Calculated properties

At the HSE06 level, tetragonal GaBF$_{4}$ [I-42m] shows a mean atomic volume of 16.2 Å3/atom. At the PBEsol level, Sc2SbTe [P4/mmm] shows a mean atomic volume of 24.4 Å3/atom. According to SevenNet-l3i5 (machine-learned potential), 312 MAX phase Ti$_{3}$C$_{2}$Ge has a mean atomic volume of 12.4 Å3/atom. At the PBEsol+D3(BJ) level, tetragonal In$_{5}$As$_{4}$Sb [I-4] shows a mean atomic volume of 29.0 Å3/atom.